First-principles data

aqueous Si–N hydrolysis (cluster: Si(OH)<sub>3</sub>-NHCH<sub>3</sub>, model for: SiCN, reagent: H2O, assisting species: H<sub>3</sub>PO<sub>4</sub>) (3 additional explicit water molecules, 1 M etchant, associative mechanism) was studied in ωB97M-V/SMD//B3LYP-D4 (remark: this method missed its lab check; the change with temperature is unreliable; ωB97M-V's Si-N barriers are far below those from measured etch rates), where its Gibbs energy barrier at 80 °C (largest rise from the reactants or any minimum reached first, even off the path) equals 39.2 kJ/mol, its log10 of the Eyring rate per bond in s⁻¹ (80 °C, 1 mol/L of etchant) equals 7.1, its Gibbs energy barrier at 160 °C (largest rise from the reactants or any minimum reached first, even off the path) equals 39.8 kJ/mol and its log10 of the Eyring rate per bond in s⁻¹ (160 °C, 1 mol/L of etchant) equals 8.2. Within ωB97M-V/SMD//B3LYP-D4, B-O bond breaking by H<sub>3</sub>PO<sub>4</sub>(aq) in B<sub>2</sub>O<sub>3</sub> modeled as a B(OH)<sub>2</sub>-OB(OH)<sub>2</sub> cluster (3 additional explicit water molecules, 1 M etchant, associative mechanism) (remark: this method missed its lab check; the change with temperature is unreliable) is found to have a Gibbs energy barrier at 80 °C (largest rise from the reactants or any minimum reached first) of 57.4 kJ/mol, a log10 of the Eyring rate per bond in s⁻¹ (80 °C, 1 mol/L of etchant) of 4.4, a Gibbs energy barrier at 160 °C (largest rise from the reactants or any minimum reached first) of 74.2 kJ/mol and a log10 of the Eyring rate per bond in s⁻¹ (160 °C, 1 mol/L of etchant) of 4.0. the aqueous HF/acetic acid etch step that breaks the Si-O bond of the SiO<sub>2</sub> model cluster Si(OSiH<sub>3</sub>)(OH)<sub>2</sub>-OSiH<sub>3</sub> (associative route in 1 M pre-associated etchant with 3 extra explicit solvent waters) was studied in ωB97M-V/SMD//B3LYP-D4 (remark: this method missed its lab check; the change with temperature is unreliable), where its Gibbs energy barrier at 80 °C (largest rise from the reactants or any minimum reached first) equals 67.1 kJ/mol and its log10 of the Eyring rate per bond in s⁻¹ (80 °C, 1 mol/L of preassociated etchant) equals 2.9. Within ωB97M-V/SMD//B3LYP-D4, the aqueous reaction between the OH⁻ anion and Si(OH)F<sub>2</sub>-H that breaks the Si–H bond (3 additional explicit water molecules, 1 M etchant, associative mechanism) (remark: this method missed its lab check; the change with temperature is unreliable) is found to have a Gibbs energy barrier at 80 °C (largest rise from the reactants or any minimum reached first) of 73.6 kJ/mol and a log10 of the Eyring rate per bond in s⁻¹ (80 °C, 1 mol/L of etchant) of 2.0. Within ωB97M-V/SMD//B3LYP-D4, rupture of the silicon–oxygen bond of the low-k organosilicate model compound Si(CH<sub>3</sub>)<sub>3</sub>-OH by the F⁻ anion in an aqueous medium (3 additional explicit water molecules, 1 M etchant, associative mechanism) (remark: this method missed its lab check; the change with temperature is unreliable) is found to have a Gibbs energy barrier at 80 °C (largest rise from the reactants or any minimum reached first) of 107.1 kJ/mol and a log10 of the Eyring rate per bond in s⁻¹ (80 °C, 1 mol/L of etchant) of -3.0. the aqueous-phase Si-H cleavage reaction between HF and the Si(GeH<sub>3</sub>)<sub>3</sub>-H cluster representing SiGe (3 additional explicit water molecules, 1 M etchant, associative mechanism) was studied in ωB97M-V/SMD//B3LYP-D4 (remark: this method missed its lab check; the change with temperature is unreliable), where its Gibbs energy barrier at 80 °C (largest rise from the reactants or any minimum reached first) equals 95.3 kJ/mol and its log10 of the Eyring rate per bond in s⁻¹ (80 °C, 1 mol/L of etchant) equals -1.2. the aqueous cleavage of the Si-O bond of Si(CH3)(OH)2-OH (a cluster model of a low-k organosilicate) by HF with H3O⁺ (3 further explicit waters, etchant at 1 mol/L, its parts already together, associative path) was studied in ωB97M-V/SMD//B3LYP-D4 (remark: this method missed its lab check; the change with temperature is unreliable), where its Gibbs energy barrier at 80 °C (largest rise from the reactants or any minimum reached first) equals 76.2 kJ/mol and its log10 of the Eyring rate per bond in s⁻¹ (80 °C, 1 mol/L of preassociated etchant) equals 1.6. Within ωB97M-V/SMD//B3LYP-D4, the aqueous cleavage of the Si-O bond of Si(OH)2-O in the ring Si(OH)2O(Si(OH)2O) (a cluster model of strained SiO2) by HF2⁻ (3 additional explicit water molecules, 1 M etchant, associative mechanism) (remark: this method missed its lab check; the change with temperature is unreliable) is found to have a Gibbs energy barrier at 80 °C (largest rise from the reactants or any minimum reached first) of 23.0 kJ/mol and a log10 of the Eyring rate per bond in s⁻¹ (80 °C, 1 mol/L of etchant) of 9.5. Within ωB97M-V/SMD//B3LYP-D4, aqueous Si–O hydrolysis (cluster: Si(OH)<sub>3</sub>-OSiF<sub>3</sub>, model for: SiO<sub>2</sub>, reagent: H2O, assisting species: H<sub>3</sub>PO<sub>4</sub>) (3 additional explicit water molecules, 1 M etchant, associative mechanism) (remark: this method missed its lab check; the change with temperature is unreliable) is found to have a Gibbs energy barrier at 80 °C (largest rise from the reactants or any minimum reached first) of 91.7 kJ/mol, a log10 of the Eyring rate per bond in s⁻¹ (80 °C, 1 mol/L of etchant) of -0.7, a Gibbs energy barrier at 160 °C (largest rise from the reactants or any minimum reached first) of 110.9 kJ/mol and a log10 of the Eyring rate per bond in s⁻¹ (160 °C, 1 mol/L of etchant) of -0.4. Within ωB97M-V/SMD//B3LYP-D4, acid hydrolysis of the Ta–O bond in the Ta<sub>2</sub>O<sub>5</sub> cluster model TaO(OH)<sub>2</sub>-OTaO(OH)<sub>2</sub> by aqueous H<sub>3</sub>O⁺ (1 further explicit water, etchant at 1 mol/L, hydrolysis) (remark: this method missed its lab check; the change with temperature is unreliable; rough, as its top isn't a saddle; the metal has fewer neighbors than in many solids, so may react far more easily than its film; the metal may hold too few waters; with so few waters the separated reactants lie too high, so the etchant seems too reactive; ωB97M-V's barriers on metals are below measured ones; forms with a further bridge, which can be much lower, were left out) is found to have a Gibbs energy barrier at 80 °C (largest rise from the reactants or any minimum reached first) of 59.7 kJ/mol, a log10 of the Eyring rate per bond in s⁻¹ (80 °C, 1 mol/L of etchant) of 4.0, a Gibbs energy barrier at 160 °C (largest rise from the reactants or any minimum reached first) of 62.0 kJ/mol and a log10 of the Eyring rate per bond in s⁻¹ (160 °C, 1 mol/L of etchant) of 5.5. the aqueous oxidation of the Ge-Ge bond of GeH3-GeH3 (a cluster model of germanium) by HO2⁻ (single-step oxidation in 1 M etchant, 3 extra water molecules treated explicitly) was studied in ωB97M-V/SMD//B3LYP-D4 (remark: this method missed its lab check; the change with temperature is unreliable; probably too high, as this functional overestimates saddles with a long O-O bond; ωB97M-V's barriers for Ge and SiGe are far above those from measured etch rates), where its Gibbs energy barrier at 80 °C (largest rise from the reactants or any minimum reached first) equals 131.6 kJ/mol and its log10 of the Eyring rate per bond in s⁻¹ (80 °C, 1 mol/L of etchant) equals -6.6. Within ωB97M-V/SMD//B3LYP-D4, the aqueous cleavage of the Si-O bond of SiH(SiH3)2-OH (a cluster model of silicon) by HF2⁻ (3 additional explicit water molecules, 1 M etchant, associative mechanism) (remark: this method missed its lab check; the change with temperature is unreliable) is found to have a Gibbs energy barrier at 80 °C (largest rise from the reactants or any minimum reached first) of 62.1 kJ/mol and a log10 of the Eyring rate per bond in s⁻¹ (80 °C, 1 mol/L of etchant) of 3.7. Within ωB97M-V/SMD//B3LYP-D4, OH⁻-mediated In–O bond scission in the In<sub>2</sub>O<sub>3</sub> model cluster In(OH)<sub>2</sub>(H<sub>2</sub>O)-OIn(OH)<sub>2</sub>(H<sub>2</sub>O) in water (reactants plus 3 explicit H2O, etchant conc. 1 M, hydrolysis route) (remark: this method missed its lab check; the change with temperature is unreliable; the metal has fewer neighbors than in many solids, so may react far more easily than its film; the metal may hold too few waters; ωB97M-V's barriers on metals are below measured ones; forms with a further bridge, which can be much lower, were left out) is found to have a Gibbs energy barrier at 80 °C (largest rise from the reactants or any minimum reached first) of 26.8 kJ/mol and a log10 of the Eyring rate per bond in s⁻¹ (80 °C, 1 mol/L of etchant) of 8.9. the Si-N bond-breaking reaction in wet etching of silicon nitride (modeled as a SiF<sub>3</sub>-N(SiH<sub>3</sub>)<sub>2</sub> cluster) by aqueous HF<sub>2</sub>⁻ with NH<sub>4</sub>⁺ (associative route in 1 M pre-associated etchant with 3 extra explicit solvent waters) was studied in ωB97M-V/SMD//B3LYP-D4 (remark: this method missed its lab check; the change with temperature is unreliable; rough, as its top isn't a saddle; ωB97M-V's Si-N barriers are far below those from measured etch rates), where its Gibbs energy barrier at 80 °C (largest rise from the reactants or any minimum reached first) equals 38.2 kJ/mol and its log10 of the Eyring rate per bond in s⁻¹ (80 °C, 1 mol/L of preassociated etchant) equals 7.2. Within ωB97M-V/SMD//B3LYP-D4, the aqueous-phase scission of the Si-O linkage by HF<sub>2</sub>⁻ in the Si(CH<sub>3</sub>)<sub>2</sub>(OH)-OSi(OH)<sub>3</sub> cluster representing an organosilicate low-κ dielectric (direct mechanism with no adduct intermediate, 3 additional explicit waters, etchant concentration 1 mol/L) (remark: this method missed its lab check; the change with temperature is unreliable; a lower path may exist) is found to have a Gibbs energy barrier at 80 °C (largest rise from the reactants or any minimum reached first) of 88.7 kJ/mol and a log10 of the Eyring rate per bond in s⁻¹ (80 °C, 1 mol/L of etchant) of -0.3. Ge–Si bond oxidation by peracetic acid in water (Ge(GeH<sub>3</sub>)<sub>2</sub>(OH)–SiH<sub>3</sub> cluster model of SiGe) (with 3 extra water molecules treated explicitly, 1 mol L⁻¹ etchant, oxidation via a multistep mechanism) was studied in ωB97M-V/SMD//B3LYP-D4 (remark: this method missed its lab check; the change with temperature is unreliable; the vibrations don't confirm a saddle; ωB97M-V's barriers for Ge and SiGe are far above those from measured etch rates), where its Gibbs energy barrier at 80 °C (largest rise from the reactants or any minimum reached first) equals 84.0 kJ/mol and its log10 of the Eyring rate per bond in s⁻¹ (80 °C, 1 mol/L of etchant) equals 0.4.